DFT results

crystal  symmetry  system  theory  remark  result
PbSi4C7  P-6, #174  constrained to the GeSi4C7 lattice  DFT-LDA  -  calculated E_gap 0.2 eV
Bi2Mn2O3Se2  I4/mmm  +1% uniaxial strain along [100]  PET-OMat-S (machine-learned potential)  not the ground state  elastic strain energy 0.511 meV atom⁻¹; uniaxial stress (tension positive) 0.902 GPa
WTiO4  Cmmm, #65  uniaxially strained by -1% along [100]  PET-OMAD-S (machine-learned potential)  -  mean atomic volume 11 Å³ per atom
Mo3Fe3SnGe  Pm, #6  -  DFT (PBEsol)  doubtful: it includes the strain energy of another functional's geometry  formation energy per atom 0.1 eV per atom
mercury thiogallate (HgGa2S4)  Ama2, #40  -  PBE+D3  doubtful: it includes the strain energy of another functional's geometry  formation energy per atom -0.6 eV per atom
BaMgTe2O7  Ama2, #40  uniaxially strained by +3% along [100]  LAK  -  calculated lowest direct bandgap 2.861 eV
Ti2MnFe  P4/mmm, #123  -  DFT-LDA  -  formation energy per atom -0.4 eV per atom
Cs2Tl2Br3Cl3  Fmm2, #42  uniaxially strained by +1.6% along [010], zero transverse strain  DFT (r2SCAN)  -  elastic strain energy 0.820 meV atom⁻¹; uniaxial stress (tension positive) 0.537 GPa